compound & space group & case & method & remark & result \\
\hline
HfVCN & #156 & - & PBEsol & doubtful & density of states within about 0.2 eV of the Fermi level 0.174 states/eV per atom \\
Sn3SeTe2 & #164 & +2.4% (0001) biaxial strain & PBEsol & - & volume 30 Å³ per atom \\